Relaxed structures from a DFT study of W on Au's site at the coherent twin boundary on (111) in Au (Fm-3m)

They can include metastable forms and reference structures, such as a clean host or a free molecule. Learned potentials proposed many of the starting structures, and made any amorphous part.

A guest at one site (Au167W, net moment 1.8 μB), relaxed in r2SCAN:
168
Lattice="8.7494 -5.0515 0 0 10.1029 0 0 0 33.4003" pbc="T T T"
Au 4.377 -0.843 2.35
Au 7.291 -0.839 2.35
Au 5.831 1.682 2.35
Au 1.459 4.212 2.35
Au 4.372 4.208 2.35
Au 2.919 6.733 2.35
Au 5.844 -3.374 2.373
Au 1.459 -0.842 2.363
Au 0 1.684 2.363
Au 2.905 1.677 2.373
Au 7.291 4.209 2.363
Au 0 6.749 2.373
Au 2.95 -1.703 4.72
Au 5.847 -1.686 4.741
Au 4.365 0.831 4.741
Au 7.287 0.855 4.741
Au 5.8 3.348 4.72
Au 0 3.406 4.72
Au 2.903 3.365 4.741
Au 1.463 5.907 4.741
Au 4.384 5.883 4.741
Au 7.317 -4.225 4.778
Au 1.432 0.827 4.778
Au 0 8.449 4.778
Au 7.322 -2.56 7.128
Au 4.381 -2.53 7.128
W 0 0 7.128
Au 2.871 -0.01 7.128
Au 5.833 0 7.128
Au 1.427 2.491 7.128
Au 4.368 2.522 7.128
Au 7.305 2.57 7.128
Au 5.878 5.042 7.128
Au 0 5.059 7.128
Au 2.916 5.051 7.128
Au 1.444 7.621 7.128
Au 7.317 -4.225 9.478
Au 2.95 -1.703 9.537
Au 5.847 -1.686 9.516
Au 1.432 0.827 9.478
Au 4.365 0.831 9.516
Au 7.287 0.855 9.516
Au 5.8 3.348 9.537
Au 0 3.406 9.537
Au 2.903 3.365 9.516
Au 1.463 5.907 9.516
Au 4.384 5.883 9.516
Au 0 8.449 9.478
Au 5.844 -3.374 11.884
Au 1.459 -0.842 11.894
Au 4.377 -0.843 11.907
Au 7.291 -0.839 11.907
Au 0 1.684 11.894
Au 2.905 1.677 11.884
Au 5.831 1.682 11.907
Au 1.459 4.212 11.907
Au 4.372 4.208 11.907
Au 7.291 4.209 11.894
Au 0 6.749 11.884
Au 2.919 6.733 11.907
Au 4.376 -2.527 14.286
Au 7.291 -2.526 14.28
Au 0 0 14.28
Au 2.916 0 14.28
Au 5.833 0 14.286
Au 1.458 2.525 14.28
Au 4.373 2.525 14.286
Au 7.292 2.526 14.28
Au 0 5.053 14.286
Au 2.916 5.051 14.286
Au 5.833 5.052 14.28
Au 1.458 7.577 14.28
Au 7.292 -4.21 16.663
Au 2.914 -1.683 16.667
Au 5.834 -1.685 16.666
Au 1.458 0.842 16.663
Au 4.374 0.841 16.666
Au 7.291 0.843 16.666
Au 0 3.365 16.667
Au 2.916 3.367 16.666
Au 5.835 3.369 16.667
Au 1.458 5.895 16.666
Au 4.376 5.893 16.666
Au 0 8.42 16.663
Au 5.833 -3.368 19.05
Au 4.375 -0.843 19.049
Au 7.292 -0.841 19.049
Au 2.916 1.684 19.05
Au 5.832 1.685 19.049
Au 1.457 4.21 19.049
Au 4.375 4.208 19.049
Au 0 6.735 19.05
Au 2.918 6.736 19.049
Au 1.456 -0.841 19.051
Au 0 1.682 19.051
Au 7.293 4.211 19.051
Au 4.376 -2.526 21.436
Au 7.291 -2.525 21.433
Au 0 0 21.437
Au 2.917 -0.001 21.433
Au 5.833 0 21.431
Au 1.458 2.527 21.433
Au 4.373 2.525 21.436
Au 7.29 2.525 21.433
Au 0 5.053 21.436
Au 2.916 5.051 21.431
Au 5.832 5.051 21.433
Au 1.459 7.577 21.433
Au 7.291 -4.21 23.828
Au 2.916 -1.684 23.828
Au 5.834 -1.683 23.828
Au 1.458 0.842 23.828
Au 4.375 0.84 23.828
Au 7.29 0.843 23.828
Au 0 3.367 23.828
Au 2.915 3.369 23.828
Au 5.833 3.368 23.828
Au 1.46 5.894 23.828
Au 4.375 5.892 23.828
Au 0 8.419 23.828
Au 4.376 -2.526 26.221
Au 7.291 -2.525 26.224
Au 0 0 26.22
Au 2.917 -0.001 26.224
Au 5.833 0 26.226
Au 1.458 2.527 26.224
Au 4.373 2.525 26.221
Au 7.29 2.525 26.224
Au 0 5.053 26.221
Au 2.916 5.051 26.226
Au 5.832 5.051 26.224
Au 1.459 7.577 26.224
Au 5.833 -3.368 28.607
Au 1.456 -0.841 28.606
Au 4.375 -0.843 28.608
Au 7.292 -0.841 28.608
Au 0 1.682 28.606
Au 2.916 1.684 28.607
Au 5.832 1.685 28.608
Au 1.457 4.21 28.608
Au 4.375 4.208 28.608
Au 7.293 4.211 28.606
Au 0 6.735 28.607
Au 2.918 6.736 28.608
Au 7.292 -4.21 30.994
Au 2.914 -1.683 30.99
Au 5.834 -1.685 30.991
Au 1.458 0.842 30.994
Au 4.374 0.841 30.991
Au 7.291 0.843 30.991
Au 0 3.365 30.99
Au 2.916 3.367 30.991
Au 5.835 3.369 30.99
Au 1.458 5.895 30.991
Au 4.376 5.893 30.991
Au 0 8.42 30.994
Au 4.376 -2.527 33.371
Au 7.291 -2.526 33.377
Au 0 0 33.377
Au 2.916 0 33.377
Au 5.833 0 33.371
Au 1.458 2.525 33.377
Au 4.373 2.525 33.371
Au 7.292 2.526 33.377
Au 0 5.053 33.371
Au 2.916 5.051 33.371
Au 5.833 5.052 33.377
Au 1.458 7.577 33.377

A guest at one site (Au167W, net moment 1.7 μB), relaxed in r2SCAN:
168
Lattice="8.7494 -5.0515 0 0 10.1029 0 0 0 33.4003" pbc="T T T"
Au 4.413 -0.864 2.331
Au 7.253 4.187 2.331
Au 1.458 4.254 2.331
Au 1.458 -0.813 2.395
Au 7.31 -0.845 2.36
Au 0.025 1.669 2.395
Au 2.892 1.669 2.395
Au 5.821 1.669 2.36
Au 8.743 1.701 2.36
Au 4.356 4.207 2.36
Au 5.845 6.721 2.36
Au 2.923 6.753 2.36
Au 7.337 -4.21 4.735
Au 5.833 -1.684 4.734
Au 2.894 -1.644 4.735
W 1.458 0.842 4.729
Au 4.329 0.842 4.735
Au 7.291 0.842 4.734
Au 0.023 3.328 4.735
Au 2.894 3.328 4.735
Au 5.833 3.368 4.734
Au 1.458 5.894 4.734
Au 4.375 5.893 4.734
Au 0.023 8.459 4.735
Au 7.248 -2.501 7.149
Au 0.031 0.018 7.081
Au 2.885 0.018 7.081
Au 5.818 0.014 7.119
Au 8.744 -0.02 7.119
Au 1.458 2.489 7.081
Au 7.311 2.532 7.119
Au 4.418 2.551 7.149
Au 2.921 5.031 7.119
Au 5.848 5.066 7.119
Au 1.458 7.527 7.149
Au 4.355 7.583 7.119
Au 2.919 -1.678 9.513
Au 5.828 -1.681 9.524
Au 1.458 0.842 9.513
Au 4.371 0.837 9.513
Au 7.291 0.842 9.512
Au 0.007 3.367 9.513
Au 2.91 3.367 9.513
Au 5.838 3.37 9.524
Au 8.747 3.374 9.513
Au 1.458 5.888 9.524
Au 4.375 5.893 9.512
Au 7.295 5.888 9.513
Au 5.83 -3.366 11.899
Au 1.458 -0.843 11.896
Au 4.373 -0.841 11.904
Au 7.288 -0.84 11.899
Au -0.001 1.684 11.896
Au 2.917 1.684 11.896
Au 5.836 1.685 11.899
Au 1.458 4.207 11.904
Au 4.378 4.211 11.899
Au 7.293 4.211 11.904
Au 0 6.732 11.899
Au 2.917 6.732 11.899
Au 7.291 -2.526 14.28
Au 0 0 14.283
Au 2.916 0 14.283
Au 5.831 0.003 14.286
Au 8.747 -0.003 14.286
Au 1.458 2.525 14.283
Au 4.374 2.526 14.28
Au 7.295 2.525 14.286
Au 2.919 5.048 14.286
Au 5.834 5.055 14.286
Au 1.458 7.578 14.28
Au 4.371 7.577 14.286
Au 7.292 -4.209 16.669
Au 2.915 -1.683 16.669
Au 5.833 -1.684 16.662
Au 1.458 0.842 16.665
Au 4.374 0.843 16.669
Au 7.291 0.842 16.67
Au 0 3.366 16.669
Au 2.917 3.366 16.669
Au 5.833 3.368 16.662
Au 1.458 5.894 16.662
Au 4.375 5.893 16.67
Au 0.001 8.42 16.669
Au 5.833 -3.366 19.051
Au 1.458 -0.84 19.053
Au 4.376 -0.842 19.051
Au 7.29 -0.843 19.051
Au 0.001 1.683 19.053
Au 2.915 1.683 19.053
Au 5.833 1.686 19.051
Au 1.458 4.211 19.051
Au 4.376 4.208 19.051
Au 7.29 4.209 19.051
Au 0.002 6.735 19.051
Au 2.915 6.735 19.051
Au 7.292 -2.526 21.435
Au 2.918 -0.001 21.436
Au 5.833 0.001 21.435
Au 8.748 0 21.435
Au 1.458 2.527 21.436
Au 4.374 2.525 21.435
Au 7.292 2.525 21.435
Au 2.918 5.051 21.435
Au 5.833 5.053 21.435
Au 8.748 5.051 21.436
Au 1.458 7.578 21.435
Au 4.374 7.576 21.435
Au 7.29 -4.21 23.831
Au 2.917 -1.685 23.831
Au 5.833 -1.684 23.827
Au 1.458 0.842 23.826
Au 4.376 0.842 23.831
Au 7.291 0.842 23.834
Au 0 3.368 23.831
Au 2.917 3.368 23.831
Au 5.832 3.367 23.827
Au 1.458 5.894 23.827
Au 4.375 5.893 23.834
Au -0.001 8.418 23.831
Au 4.376 -2.524 26.225
Au 7.292 -2.526 26.225
Au 0.002 0.001 26.224
Au 2.915 0.001 26.224
Au 5.832 -0.002 26.225
Au 1.458 2.523 26.224
Au 4.374 2.525 26.225
Au 7.29 2.527 26.225
Au 5.833 5.05 26.225
Au 0.002 5.052 26.225
Au 2.915 5.052 26.225
Au 1.458 7.578 26.225
Au 5.834 -3.369 28.607
Au 1.458 -0.841 28.612
Au 4.373 -0.841 28.608
Au 7.293 -0.843 28.607
Au 0 1.684 28.612
Au 2.916 1.684 28.612
Au 5.832 1.683 28.607
Au 1.458 4.207 28.608
Au 4.373 4.209 28.607
Au 7.293 4.211 28.608
Au 0 6.737 28.607
Au 2.917 6.737 28.607
Au 7.292 -4.209 30.996
Au 2.916 -1.683 30.996
Au 5.835 -1.685 30.987
Au 1.458 0.842 30.996
Au 4.374 0.842 30.996
Au 7.291 0.842 30.985
Au 0 3.367 30.996
Au 2.916 3.367 30.996
Au 5.831 3.367 30.987
Au 1.458 5.895 30.987
Au 4.375 5.893 30.985
Au 0.001 8.42 30.996
Au 7.301 -2.531 33.39
Au 0 0 33.383
Au 2.917 0 33.383
Au 5.838 -0.001 33.365
Au 8.748 0.005 33.365
Au 1.458 2.526 33.383
Au 4.365 2.52 33.39
Au 7.288 2.522 33.365
Au 2.918 5.056 33.365
Au 5.828 5.051 33.365
Au 1.458 7.589 33.39
Au 4.378 7.573 33.365

A guest at one site (Au167W, net moment 1.7 μB), relaxed in r2SCAN:
168
Lattice="8.7494 -5.0515 0 0 10.1029 0 0 0 33.4003" pbc="T T T"
Au 2.916 0.029 0.014
Au 1.484 2.511 0.014
Au 4.349 2.511 0.014
Au 5.833 -3.368 2.352
Au 1.481 -0.803 2.352
Au 4.352 -0.803 2.352
Au 7.291 -0.842 2.352
Au 0.045 1.684 2.352
W 2.916 1.684 2.352
Au 5.788 1.684 2.352
Au 1.481 4.171 2.352
Au 4.352 4.171 2.352
Au 7.291 4.21 2.352
Au 0 6.735 2.352
Au 2.916 6.735 2.352
Au 7.303 -4.194 4.725
Au 5.813 -1.681 4.725
Au 1.484 0.857 4.689
Au 4.349 0.857 4.689
Au 7.279 0.857 4.725
Au 2.916 3.338 4.689
Au 1.451 5.875 4.725
Au 4.382 5.875 4.725
Au 0.019 8.422 4.725
Au 8.711 -1.662 4.755
Au 5.871 3.39 4.755
Au 2.916 8.375 4.755
Au 7.286 -2.523 7.132
Au 0.011 0.006 7.104
Au 2.916 0.001 7.113
Au 5.822 0.006 7.104
Au 8.744 0.003 7.132
Au 1.459 2.525 7.113
Au 4.374 2.525 7.113
Au 7.296 2.529 7.132
Au 2.916 5.039 7.104
Au 5.838 5.054 7.132
Au 1.458 7.571 7.132
Au 4.375 7.571 7.132
Au 2.916 -1.683 9.519
Au 5.835 -1.683 9.518
Au 1.459 0.842 9.511
Au 4.374 0.842 9.511
Au 7.292 0.84 9.518
Au 0 3.367 9.519
Au 2.916 3.367 9.511
Au 5.833 3.367 9.519
Au 8.747 3.368 9.518
Au 1.46 5.895 9.518
Au 4.373 5.895 9.518
Au 7.291 5.891 9.518
Au 5.833 -3.368 11.908
Au 1.458 -0.842 11.897
Au 4.375 -0.842 11.897
Au 7.291 -0.842 11.901
Au 0 1.684 11.897
Au 2.916 1.684 11.897
Au 5.833 1.684 11.897
Au 1.458 4.21 11.897
Au 4.375 4.21 11.897
Au 7.292 4.21 11.901
Au 0 6.735 11.908
Au 2.916 6.735 11.901
Au 4.373 -2.524 14.285
Au 7.294 -2.526 14.285
Au 0.001 0.001 14.284
Au 2.916 0.001 14.283
Au 5.832 0.001 14.284
Au 1.459 2.525 14.283
Au 4.374 2.525 14.283
Au 7.289 2.526 14.285
Au 0.001 5.049 14.285
Au 5.832 5.049 14.285
Au 2.916 5.05 14.284
Au 1.46 7.579 14.285
Au 7.292 -4.21 16.667
Au 2.916 -1.685 16.671
Au 5.833 -1.683 16.667
Au 1.459 0.842 16.668
Au 4.374 0.842 16.668
Au 7.291 0.841 16.667
Au -0.001 3.368 16.671
Au 2.916 3.367 16.668
Au 5.834 3.368 16.671
Au 1.459 5.893 16.667
Au 4.374 5.893 16.667
Au 0 8.42 16.667
Au 5.833 -3.368 19.052
Au 1.457 -0.842 19.053
Au 4.375 -0.842 19.053
Au 7.292 -0.842 19.053
Au 0 1.683 19.053
Au 2.916 1.684 19.052
Au 5.833 1.683 19.053
Au 1.459 4.21 19.053
Au 4.374 4.21 19.053
Au 7.291 4.209 19.053
Au 0 6.735 19.052
Au 2.916 6.736 19.053
Au 4.374 -2.525 21.437
Au 7.292 -2.526 21.437
Au 2.916 0.001 21.435
Au 5.834 -0.001 21.436
Au 1.459 2.525 21.435
Au 4.374 2.525 21.435
Au 7.291 2.526 21.437
Au 0 5.051 21.437
Au 2.916 5.053 21.436
Au 5.833 5.051 21.437
Au 8.748 5.051 21.436
Au 1.458 7.578 21.437
Au 2.916 -1.684 23.833
Au 5.834 -1.682 23.832
Au 1.46 0.843 23.83
Au 4.373 0.843 23.83
Au 7.291 0.84 23.832
Au 0 3.368 23.833
Au 2.916 3.365 23.83
Au 5.833 3.368 23.833
Au 8.748 3.369 23.832
Au 1.46 5.894 23.832
Au 4.373 5.894 23.832
Au 7.292 5.892 23.832
Au 4.375 -2.524 26.226
Au 7.292 -2.527 26.226
Au 0.002 0.001 26.226
Au 2.916 0.001 26.23
Au 5.831 0.001 26.226
Au 1.459 2.525 26.23
Au 4.374 2.525 26.23
Au 7.29 2.525 26.226
Au 2.916 5.049 26.226
Au 0.001 5.051 26.226
Au 5.831 5.051 26.226
Au 1.458 7.579 26.226
Au 5.833 -3.368 28.603
Au 1.459 -0.841 28.614
Au 4.374 -0.841 28.614
Au 7.293 -0.843 28.606
Au 0.002 1.684 28.614
Au 2.916 1.684 28.614
Au 5.831 1.684 28.614
Au 1.459 4.208 28.614
Au 4.374 4.208 28.614
Au 7.29 4.209 28.606
Au 0 6.735 28.603
Au 2.916 6.737 28.606
Au 2.916 -1.672 31.009
Au 5.836 -1.688 30.983
Au 1.459 0.842 31.003
Au 4.374 0.842 31.003
Au 7.296 0.841 30.983
Au 0.01 3.362 31.009
Au 2.916 3.367 31.003
Au 5.823 3.362 31.009
Au 8.746 3.364 30.983
Au 1.457 5.898 30.983
Au 4.376 5.898 30.983
Au 7.286 5.892 30.983
Au 5.872 -0.022 33.349
Au 8.711 5.029 33.349
Au 2.916 5.096 33.349
Au 4.382 -2.508 33.379
Au 7.303 -2.541 33.379
Au 7.279 2.51 33.379
Au 0.019 5.049 33.379
Au 5.814 5.049 33.379
Au 1.451 7.595 33.379

A guest at one site (Au167W, net moment 1.6 μB), relaxed in r2SCAN:
168
Lattice="8.7494 -5.0515 0 0 10.1029 0 0 0 33.4003" pbc="T T T"
Au 7.284 -0.86 2.342
Au 1.432 -0.827 2.306
Au 4.363 -0.827 2.342
Au 0 1.654 2.306
Au 5.852 1.687 2.342
Au 1.465 4.192 2.342
Au 4.387 4.225 2.342
Au 7.317 4.224 2.306
Au 2.897 6.738 2.342
Au 5.794 -3.345 2.372
Au 2.955 1.706 2.372
Au 0 6.69 2.372
Au 7.291 -4.21 4.719
Au 2.906 -1.678 4.711
Au 5.83 -1.68 4.738
Au 1.458 0.842 4.719
Au 4.38 0.843 4.738
Au 7.289 0.837 4.738
Au 0 3.356 4.711
Au 2.92 3.372 4.738
Au 5.843 3.374 4.711
Au 1.46 5.888 4.738
Au 4.369 5.894 4.738
Au 0 8.419 4.719
Au 4.375 -2.526 7.126
Au 7.293 -2.526 7.118
Au 0 0 7.118
Au 2.915 -0.002 7.118
Au 5.833 0 7.13
Au 1.456 2.526 7.118
Au 4.374 2.525 7.126
Au 7.29 2.528 7.118
Au 5.834 5.05 7.118
Au 0 5.052 7.126
Au 2.916 5.051 7.13
Au 1.459 7.579 7.118
Au 7.291 -4.21 9.514
Au 2.916 -1.684 9.514
Au 5.835 -1.685 9.52
Au 1.458 0.842 9.514
Au 4.373 0.84 9.52
Au 7.291 0.844 9.52
Au 0 3.367 9.514
Au 2.914 3.367 9.52
Au 5.833 3.368 9.514
Au 1.459 5.896 9.52
Au 4.376 5.892 9.52
Au 0 8.419 9.514
Au 5.833 -3.368 11.901
Au 1.457 -0.841 11.9
Au 4.373 -0.844 11.901
Au 7.294 -0.842 11.901
Au 0 1.682 11.9
Au 2.916 1.684 11.901
Au 5.832 1.686 11.901
Au 1.456 4.209 11.901
Au 4.376 4.207 11.901
Au 7.292 4.21 11.9
Au 0 6.736 11.901
Au 2.918 6.738 11.901
Au 4.375 -2.526 14.29
Au 7.291 -2.525 14.285
Au 0 0 14.287
Au 2.917 0 14.285
Au 5.833 0 14.281
Au 1.458 2.526 14.285
Au 4.374 2.525 14.29
Au 7.291 2.525 14.285
Au 0 5.052 14.29
Au 2.916 5.051 14.281
Au 5.832 5.051 14.285
Au 1.459 7.577 14.285
Au 7.291 -4.209 16.669
Au 2.916 -1.683 16.67
Au 5.835 -1.683 16.67
Au 1.458 0.842 16.669
Au 4.375 0.84 16.67
Au 7.289 0.843 16.67
Au 0 3.367 16.67
Au 2.915 3.369 16.67
Au 5.834 3.368 16.67
Au 1.46 5.894 16.67
Au 4.374 5.891 16.67
Au 0 8.419 16.669
Au 5.831 -3.366 19.052
Au 1.457 -0.841 19.054
Au 4.374 -0.843 19.055
Au 7.292 -0.842 19.055
Au 0 1.682 19.054
Au 2.919 1.685 19.052
Au 5.832 1.685 19.055
Au 1.457 4.21 19.055
Au 4.375 4.208 19.055
Au 7.293 4.21 19.054
Au 0 6.733 19.052
Au 2.917 6.736 19.055
Au 4.375 -2.526 21.441
Au 7.291 -2.527 21.437
Au 0 0 21.441
Au 2.915 0.001 21.437
Au 5.833 0 21.437
Au 1.458 2.524 21.437
Au 4.374 2.525 21.441
Au 7.292 2.526 21.437
Au 0 5.052 21.441
Au 2.916 5.051 21.437
Au 5.834 5.052 21.437
Au 1.457 7.578 21.437
Au 7.292 -4.21 23.836
Au 2.914 -1.683 23.834
Au 5.833 -1.684 23.832
Au 1.458 0.842 23.836
Au 4.374 0.842 23.832
Au 7.292 0.842 23.832
Au 0 3.365 23.834
Au 2.916 3.367 23.832
Au 5.835 3.369 23.834
Au 1.458 5.894 23.832
Au 4.375 5.894 23.832
Au 0 8.42 23.836
Au 4.376 -2.527 26.224
Au 7.291 -2.527 26.232
Au 0 0 26.232
Au 2.915 0.001 26.232
Au 5.833 0 26.222
Au 1.458 2.524 26.232
Au 4.373 2.525 26.224
Au 7.292 2.527 26.232
Au 0 5.053 26.224
Au 2.916 5.051 26.222
Au 5.834 5.052 26.232
Au 1.457 7.578 26.232
Au 5.843 -3.373 28.627
Au 1.458 -0.842 28.62
Au 4.38 -0.843 28.601
Au 7.289 -0.837 28.601
Au 0 1.683 28.62
Au 2.906 1.678 28.627
Au 5.83 1.68 28.601
Au 1.46 4.214 28.601
Au 4.37 4.209 28.601
Au 7.291 4.21 28.62
Au 0 6.747 28.627
Au 2.92 6.731 28.601
Au 7.317 -4.224 31.033
Au 2.955 -1.706 30.967
Au 5.852 -1.687 30.997
Au 1.432 0.827 31.033
Au 4.363 0.827 30.997
Au 7.284 0.86 30.997
Au 5.794 3.345 30.967
Au 0 3.413 30.967
Au 2.897 3.365 30.997
Au 1.465 5.912 30.997
Au 4.387 5.878 30.997
Au 0 8.449 31.033
Au 7.314 -2.565 33.37
Au 4.375 -2.526 33.37
W 0 0 33.369
Au 2.871 0 33.37
Au 5.833 0 33.369
Au 1.435 2.486 33.37
Au 4.375 2.526 33.37
Au 7.314 2.565 33.37
Au 0 5.051 33.37
Au 2.916 5.051 33.369
Au 5.879 5.051 33.37
Au 1.435 7.617 33.37
